t-ZrO2 (P42/nmc), in-plane cell vectors of the polar phase's (101) plane scaled by -3% biaxial strain, own orientation of lowest energy; r2SCAN+rVV10; mean Bader charge of Zr: 2.69 e; mean Bader charge of O: -1.35 e